Task: estimate the transition-state theory on rev-vdW-DF2//r²SCAN+rVV10 (no better than guessing on published processes) result for the initial uptake of bis(cyclopentadienyl)dimethylhafnium after the inhibitor (dimethylamino)trimethylsilane (100 Pa; a full layer wherever it stays) on bare W(110) versus amorphous Si3N4 with 4.3 NH2 and 4.3 NH per nm² (precursor at 10 Pa) (remark: this method missed its lab check on sticking probabilities; first steps on ideal surfaces, not a film's selectivity; one patch of a glass that a learned potential made; the limits are for a further step that takes 1 s or no time; the slab has a lower form; this approach missed its lab check on selectivity; uptake on W(110) is rough).
Answer: lower limit of log10 r_uptake(W(110)) − log10 r_uptake(Si3N4) at 350 °C -11.3 and upper limit of log10 of the uptake rate on W(110) over that on Si3N4 at 350 °C -9.1